DFT results

Q: What does PBEsol on HSE06 geometries give for an oxygen monovacancy neighboring a boron dopant on a magnesium site in MgO (charge +2, spin 1/2, about Cs symmetry, nucleus: Mg with 5 O at 2.03 to 2.21 Å, 3.05 Å from the atom with the most spin, mean of 2 alike)?
A: The quadrupole coupling eQVzz/h of ²⁵Mg is -6.29 MHz and the net spin on the atom (in its Voronoi cell) is 0.140 electrons.